First-principles data

[DFT-PBEsol] ScYN2 in P4/mmm: bulk modulus B = 186 GPa